Computed values

## the reaction 9/2 [Cu(Me-amd)]2(g) + 9 [Al(CH3)2Cl]2(g) → Cu9Al4(s) + 9 Al(Me-amd)Cl2(g) + 5 Al(CH3)3(g) + 21 CH3(g), Me-amd: N,N'-dimethylacetamidinate
r2SCAN+rVV10//rev-vdW-DF2 results
remark: this method missed its lab check, putting depositions too far uphill
ΔE_rxn (electronic): 24.39 eV
ΔG at 200 °C with each gas at 1 bar: 5.54 eV
ΔG at 300 °C with each gas at 1 bar: 2.09 eV
ΔG at 400 °C with each gas at 1 bar: -1.31 eV

## FSG (SiOF) with 7 at.% F (modeled as Si36F8O68), one He atom, at one cell's bottleneck, in a ring of 12 Si and 12 O atoms, centred 2.53 Å from the nearest atom of the undisturbed glass, closest contact He to O 2.60 Å
r2SCAN+rVV10 results
remark: not checked against measurements; the glass is a bond-switching model
overall permeation barrier along the optimal minimum-energy path (MEP) through the glass, referenced to the isolated gas species: 0.03 eV
overall diffusion barrier along the optimal minimum-energy path (MEP) through the glass, referenced to the lowest-energy site: 0.07 eV
permeation-barrier zero-point correction ΔE_ZPE: 0.02 eV

## the gas-phase abstraction RhCl3 + H → RhCl2 + HCl
PBE0-D3(BJ)//ωB97X-D3(BJ) results
remark: the same calculation in ωB97M-V missed its lab check on transition metals' reaction enthalpies; a ground state's spin is unsure
ΔH_r(T = 298 K): -229.3 kJ mol⁻¹

## a free-standing (111) film of 5 cation layers cut from cubic P-43m ZrO2, in-plane lattice relaxed, with areas as cut, bare, held to its symmetry
r2SCAN+rVV10 results
remark: not checked against measurements; keeps its phase only while its symmetry is held
effective coordination number (ECoN) of cation layer 1 from the higher-vacuum-level surface: 6.7
effective coordination number (ECoN) of cation layer 2 from the higher-vacuum-level surface: 7.4
effective coordination number (ECoN) of cation layer 3 from the higher-vacuum-level surface: 7.4
effective coordination number (ECoN) of cation layer 4 from the higher-vacuum-level surface: 7.5
effective coordination number (ECoN) of cation layer 5 from the higher-vacuum-level surface: 6.7

## carbon-doped GaAs (F-43m) with a dopant concentration of 8.1×10²⁰ atoms/cm³ (3.7% of the gallium replaced), periodic array of neutral dopants, at the undoped r2SCAN lattice, no spin-orbit coupling
r²SCAN results
remark: not checked against measurements; the conduction band edge is ill-defined
ΔE_C on doping, lowest sublevel of the split edge: -1.070 eV
spectral weight of the lowest CBM-derived level: 25 %
change in energy on doping of the second-lowest level arising from the conduction band edge splitting: 0.177 eV
spectral weight of the second-lowest level formed by splitting of the conduction band edge E_c: 70 %

## low-density a-InGaZnO4 (ρ = 5.24 g/cm³), In atom (neighbours O at 2.02, 2.11, 2.11 and 2.19 Å; nearest metal Ga at 3.12 Å; 1.82 Å from the defect) at an O vacancy holding one H (charge 0; as H on metal; the missing O was bonded to 2 In and 1 Zn; nearest metals In at 1.8 Å, In at 1.9 Å, Zn at 2.2 Å, Zn at 2.5 Å and In at 3.5 Å)
r²SCAN results
remark: not checked against measurements; a learned potential made the glass; this method's Ga and In couplings were 30 to 70% too small in two measured radicals; the isotropic part lacks core polarization; this form is never the stable one in HSE06
¹¹⁵In hyperfine tensor average (A_xx + A_yy + A_zz)/3: 597 MHz
principal ¹¹⁵In hyperfine coupling constant of least magnitude: 552 MHz
intermediate-magnitude principal value of the ¹¹⁵In hyperfine tensor: 558 MHz
principal hyperfine parameter A_ii of ¹¹⁵In (largest in magnitude): 681 MHz

## amorphous form of Ga2O3, O atom (bonded to 3 Ga; 2.65 Å from the defect) at an O vacancy (charge 0; the missing O was bonded to 3 Ga; nearest metals Ga at 1.5 Å, Ga at 1.6 Å, Ga at 2.5 Å, Ga at 3.3 Å and Ga at 3.3 Å)
HSE06 on r2SCAN geometries results
remark: such values missed their lab check; a learned potential made the glass; the sign means little, as η is near 1
¹⁷O C_Q: -5.02 MHz

## bare RuAl(110) surface, surface Ru atom (bonded to 6 Al and 4 Ru, and to C of the adsorbate; 0.1 Å above the adsorbate-free surface's top heavy atom; one of 2 alike) beside intact adsorbed RuCp2, coverage 1.00 per nm²
r2SCAN ΔSCF on r2SCAN+rVV10 geometries results
remark: its lab check passed, but had no case like this; at best metastable, as a reacted form is lower
Ru 3d5/2 CLS relative to the substrate component: -0.02 eV
Ru 3d5/2 BE shift from the substrate line (initial-state part only): 0.08 eV
final-state term of ΔE_B(Ru 3d5/2) relative to the substrate peak: -0.10 eV

## AlAs, hydrogen-on-arsenic substitution, charge +2, H relaxed off the site, no free-carrier scattering, 1e20 defects/cm³
HSE06 (partly with r2SCAN force constants) + T-matrix and Boltzmann transport results
remark: the same calculation in r2SCAN missed its lab check on dopants that give free carriers; the defect's scattering is probably a little low
lattice thermal conductivity at room temperature with defect scattering from force-constant changes only: 23.6 W/m-K

## reaction Mo((CH3)3CN)2(N(CH3)2)2* → Mo(CH3C(CH2)(CH3)N)((CH3)3CN)(N(CH3)2)2* + H* on Mo/N-terminated β-Mo2N(001)
harmonic transition-state theory on r2SCAN+rVV10//rev-vdW-DF2 results
remark: the same calculation in rev-vdW-DF2 missed its lab check on barriers; the program warned about an electronic state
log10 k_fwd (s⁻¹) at 200 °C: 5.2
log10 k_fwd (s⁻¹) at 300 °C: 6.4
log10 k_fwd (s⁻¹) at 400 °C: 7.2
log10 k_b (s⁻¹ per site, unit coverages) at 300 °C: 3.8
log10 of the reactive sticking coefficient at 300 °C: 0.0

## Ir in Fm-3m, (501) slab, unreconstructed, vicinal to (100)
PBEsol results
remark: not checked against measurements
surface energy γ: 3.47 J/m^2

## NF3 adsorbed on hydroxylated anatase TiO2(001), with 4.7 terminal OH per nm², coverage 0.78 per nm², intact
HSE06-D3//r2SCAN+rVV10 results
remark: not checked against measurements; the real surface's reconstruction is left out; at best metastable, as a reacted form is lower in r2SCAN+rVV10
adsorption energy, negative when adsorption is favourable: -0.19 eV

## a free-standing (110) film of 8 cation layers cut from polar orthorhombic (Pca21) HfO2, polar axis c, with 3 HCl taken up on each face per 36 Å² cell
r2SCAN+rVV10 results
remark: not checked against measurements; some molecules are loosely bound and turn easily; sensitive to the arrangement of H
⟨q_Bader⟩ of cations in cation layer 1 (numbered from the higher-E_vac side): 2.62 e
⟨q_Bader⟩ of cations in cation layer 2 (numbered from the higher-E_vac side): 2.64 e
⟨q_Bader⟩ of cations in cation layer 3 (numbered from the higher-E_vac side): 2.66 e
⟨q_Bader⟩ of cations in cation layer 4 (numbered from the higher-E_vac side): 2.66 e
⟨q_Bader⟩ of cations in cation layer 5 (numbered from the higher-E_vac side): 2.66 e
⟨q_Bader⟩ of cations in cation layer 6 (numbered from the higher-E_vac side): 2.66 e

## cleavage of free Ir(CO)(PH3)⁺ into Ir(PH3) and CO with the charge remaining on Ir(PH3)
ωB97M-V//ωB97X-D3(BJ) results
remark: not checked against measurements; includes a large, rough spin-orbit shift
dissociation energy at 0 K: 1.87 eV

## otherwise clean Si(001)-(2×1) surface, reaction SnH2* → SnH* + H* (decomposition of an adsorbed fragment; the group's H moves to a surface Si atom that is bonded to its site) bridging neighbouring atoms of two dimers in one row (Si and Si), 2.36 nm² cell
transition-state theory on HSE06-D3(BJ)//r2SCAN+rVV10 results
remark: r2SCAN+rVV10 missed its lab check on barriers; a state with two lone dangling bonds may have a lower, spin-polarized form
log10 of the rate coefficient for crossing the barrier, in s⁻¹, at 400 °C: 8.7
log10 of the rate coefficient for crossing the barrier, in s⁻¹, at 600 °C: 9.7
log10 of the rate coefficient for crossing the barrier, in s⁻¹, at 800 °C: 10.3
log10 of the rate coefficient for crossing the barrier, in s⁻¹, at 1000 °C: 10.7

## amorphous In-Ga-Zn oxide (In:Ga:Zn = 1:3:2), Ga atom (bonded to 4 O at 1.81 to 1.90 Å) (the lower in coupling of 2 such), defect-free, quenched sample 2
LAK on r2SCAN geometries results
remark: such values missed their lab check; a learned potential made the glass
⁷¹Ga quadrupole coupling C_Q (eQV_zz/h): -11.0 MHz

## a-BN (sp²), one N2 molecule, at one cell's lowest site, centred 2.74 Å from the nearest atom of the undisturbed glass, closest contact N to B 2.82 Å, at rest
r2SCAN+rVV10 results
remark: the glass is a bond-switching model; for the intact gas, which may also react with the glass
net molecular charge (Bader): -0.05 e
intramolecular bond distance: 1.113 Å
largest shift in position of a host atom: 0.20 Å
E_strain (glass): 0.07 eV

## the gas-phase reaction Zr(vinyl)(OMe)3 → ZrH(OMe)3 + C2H2
ωB97M(2)//PBE0-D3(BJ) results
remark: not checked against measurements
298 K reaction enthalpy: 171.8 kJ mol⁻¹

## MgO in Fm-3m, B on O's site
HSE06 results
shortest B–Mg separation, defect charge 0: 2.22 Å
distance of the B atom from the lattice site, charge 0: 0.00 Å
shortest B–Mg separation, defect charge -2: 2.12 Å
distance of the B atom from the lattice site, charge -2: 0.00 Å

## NiAl in Pm-3m, rhenium-on-aluminum substitution
r²SCAN results
remark: not checked against measurements; it's magnetic in only some functionals
relative formation energy of Re (most stable site = 0) under extreme Ni-rich conditions, at which a native defect forms at no energy cost: 0.01 eV
relative formation energy of Re (most stable site = 0) under extreme Al-rich conditions, at which a native defect forms at no energy cost: 2.06 eV
defect formation energy relative to the lowest-energy Re site, with chemical potentials halfway between their extremes: 1.03 eV

## single-layer MoS2 stacked on polar single-layer CuInP2S6, 2×2 on 1×1 cells, the polar layer strained to fit, as the polar layer's dipole switches from away from MoS2 to toward it
HSE06-D3(BJ) on r2SCAN+rVV10 geometries results
remark: not checked against measurements; probably too large, from the D3 term
area-normalized energy change: -3.83 meV/Å^2

## MoF5(a) + H(a) → MoF4(a) + HF(a) on Mo3Si(110) (Si-terminated)
optB88-vdW//rev-vdW-DF2 results
remark: this method puts whole depositions too far uphill; a bond is so stretched that an adsorbate may be little more than its pieces
reaction energy for separately adsorbed reactants and products: 0.33 eV

## one Zn atom on suspended single-layer 1H-TaS2 with one O substituting for S on the upper side
rev-vdW-DF2 results
remark: not checked against measurements
E_b(top→bottom) through the sheet, referenced to the landing site: 2.98 eV
E_a for penetration of the sheet from below, from the landing site: 3.20 eV

## solution-phase Si-Si bond oxidation of SiH2(OH)-SiH2OH (Si cluster model, oxidizer: H2O2, solvent: water), 3 further explicit waters, etchant at 1 mol/L, an alternative to the lowest path found, multistep oxidation
ωB97M-V/SMD//B3LYP-D4 results
remark: this method missed its lab check
overall free-energy barrier ΔG‡ (25 °C, largest climb from the reactants or any earlier minimum): 92.2 kJ mol⁻¹